Crystal & System & Theory & Remark & Quadrupole coupling C_Q of ⁶⁷Zn [MHz] \\
\hline
glassy InGaZnO$_{4}$ & Zn atom (bonded to 5 O; 3.44 Å from the defect) at interstitial H (charge +1; as a hydroxyl; nearest metals Ga at 2.3 Å, Ga at 2.4 Å, Zn at 2.6 Å, Zn at 2.6 Å and Ga at 2.9 Å) & HSE06 on r2SCAN geometries & such values missed their lab check; a learned potential made the glass & -12.8 \\